Calculations on Ca1 Na10 Sn12 (I-43m, #217) with r2SCAN+rVV10 yield a ΔEf of -0.33 eV atom⁻¹.
With r2SCAN meta-GGA, we obtain for Mg2 O8 Te3 (C2/c, #15) a mass density of 4.89 g/cc, an E_compound − E_competing phases of -27 meV per atom and a cohesive energy (E_coh) of 4.28 eV atom⁻¹.